Simulation summary

Fe4CoNi3 in I4/mmm by SevenNet-0 (machine-learned potential) -> elastic constant C44 82.07 GPa
MgZn4O5 in I-4m2 by SevenNet-0 (machine-learned potential) -> elastic constant C44 64.16 GPa, Poisson's ratio (Hill average) 0.361, longitudinal speed of sound in a polycrystal 6.015 km/s, transverse speed of sound in a polycrystal 2.804 km/s, elastic Debye temperature 406.1 K
Sc4YN5 in R-3m by MACE-MPA-0 (machine-learned potential) -> elastic constant C44 147.3 GPa, Poisson's ratio (Hill average) 0.175, longitudinal speed of sound in a polycrystal 9.090 km/s, transverse speed of sound in a polycrystal 5.703 km/s, elastic Debye temperature 812.4 K
LuAl3O6 in R3 by SevenNet-0 (machine-learned potential) -> elastic constant C44 95.78 GPa, Poisson's ratio (Hill average) 0.280, longitudinal speed of sound in a polycrystal 7.301 km/s, transverse speed of sound in a polycrystal 4.034 km/s, elastic Debye temperature 626.6 K
TlGaSeTe in P-6m2 by PET-OMat-S+D3(BJ) (machine-learned potential) -> elastic constant C44 10.62 GPa, Poisson's ratio (Hill average) 0.263
CuAlCr2Se6 in R3 by MACE-MPA-0 (machine-learned potential) -> elastic constant C44 9.99 GPa
GaBP2 in P3m1 by SevenNet-0 (machine-learned potential) -> elastic constant C44 38.94 GPa
VMnFe4 in P-6m2 by MACE-MPA-0 (machine-learned potential) -> elastic constant C44 61.39 GPa
Li4AgInSn2 in R-3m by PET-OMat-S (machine-learned potential) -> elastic constant C44 12.19 GPa
WRu3 in Pm-3m by r2SCAN meta-GGA -> elastic constant C44 236.7 GPa, Poisson's ratio (Hill average) 0.272, longitudinal speed of sound in a polycrystal 6.261 km/s, transverse speed of sound in a polycrystal 3.503 km/s, elastic Debye temperature 480.0 K
AgScOS in P3m1 by MACE-MPA-0 (machine-learned potential) -> elastic constant C44 11.12 GPa, Poisson's ratio (Hill average) 0.398, longitudinal speed of sound in a polycrystal 4.514 km/s, transverse speed of sound in a polycrystal 1.856 km/s, elastic Debye temperature 236.6 K
In5PSb4 in R3m by PET-OMAD-S (machine-learned potential) -> elastic constant C44 17.99 GPa, Poisson's ratio (Hill average) 0.300, Vickers hardness (empirical estimate) 3.073 GPa, longitudinal speed of sound in a polycrystal 3.580 km/s, transverse speed of sound in a polycrystal 1.914 km/s, elastic Debye temperature 199.1 K
TiAgAl2 in R3m by EAM (force field) -> elastic constant C44 20.21 GPa, Poisson's ratio (Hill average) 0.365, longitudinal speed of sound in a polycrystal 4.774 km/s, transverse speed of sound in a polycrystal 2.198 km/s, elastic Debye temperature 285.9 K
In4TeSe2S in P3m1 by MACE-MPA-0+D3(BJ) (machine-learned potential) -> elastic constant C44 7.37 GPa, Poisson's ratio (Hill average) 0.292
Cd2STe in P3m1 by PET-OMAD-S (machine-learned potential) -> elastic constant C44 8.65 GPa, Poisson's ratio (Hill average) 0.384, longitudinal speed of sound in a polycrystal 3.407 km/s, transverse speed of sound in a polycrystal 1.480 km/s, elastic Debye temperature 161.5 K
TaNbN2 in P-3m1 by PET-OMat-S (machine-learned potential) -> elastic constant C44 208.0 GPa, Poisson's ratio (Hill average) 0.254, longitudinal speed of sound in a polycrystal 7.017 km/s, transverse speed of sound in a polycrystal 4.029 km/s, elastic Debye temperature 598.8 K
ThPd4Al8 in I4/mmm, at the lattice parameters of ThCu4Al8 by PET-OMat-S (machine-learned potential) -> elastic constant C44 62.47 GPa, Poisson's ratio (Hill average) 0.287, longitudinal speed of sound in a polycrystal 6.081 km/s, transverse speed of sound in a polycrystal 3.322 km/s, elastic Debye temperature 440.5 K
NaSnIBr2 in P4/mmm by PET-MAD-S 1.6 (machine-learned potential) -> elastic constant C44 2.84 GPa
Mo3InS3 in P63/m by r2SCAN meta-GGA -> elastic constant C44 15.42 GPa, Poisson's ratio (Hill average) 0.289, longitudinal speed of sound in a polycrystal 3.442 km/s, transverse speed of sound in a polycrystal 1.874 km/s, elastic Debye temperature 226.2 K
Ir by WC -> elastic constant C44 277.4 GPa, Poisson's ratio (Hill average) 0.240, longitudinal speed of sound in a polycrystal 5.577 km/s, transverse speed of sound in a polycrystal 3.263 km/s, elastic Debye temperature 444.9 K; vs expt.: C44 256 GPa (single crystal, 300 K), Poisson's ratio 0.26 (fcc, 298 K, annealed), longitudinal speed of sound 5.416 km/s (cubic, 0 K), transverse speed of sound 3042 m/s (polycrystal, 293 K), Debye temperature 425 K (A1)
ZnCdAsCl in P-6m2 by PW91 -> elastic constant C44 18.06 GPa
K2CdZnBi2 in P-6m2 by GGA-PBEsol (remark: doubtful) -> elastic constant C44 9.01 GPa, Poisson's ratio (Hill average) 0.236, longitudinal speed of sound in a polycrystal 2.721 km/s, transverse speed of sound in a polycrystal 1.600 km/s, elastic Debye temperature 161.8 K
SnZnSe2 in R-3m by PET-MAD-S 1.6 (machine-learned potential) -> elastic constant C44 25.37 GPa
Tl4SnS4 in P-43m by GGA-PBEsol -> elastic constant C44 2.44 GPa, Poisson's ratio (Hill average) 0.435, longitudinal speed of sound in a polycrystal 2.236 km/s, transverse speed of sound in a polycrystal 0.759 km/s, elastic Debye temperature 84.14 K